Q: What does r2SCAN+rVV10, quasi-harmonic to first order give for Mg<sub>2</sub>ZnS<sub>3</sub> [Cmc2<sub>1</sub>]?
A: The mean linear thermal expansion at 300 K by r2SCAN is 5.4 10⁻⁶/K, the mean linear thermal expansion from 300 to 1000 K by r2SCAN is 6.5 10⁻⁶/K, the mean Grüneisen parameter at 300 K by r2SCAN is 0.63 and the thermal pressure coefficient at 300 K by r2SCAN is 1.07 MPa/K.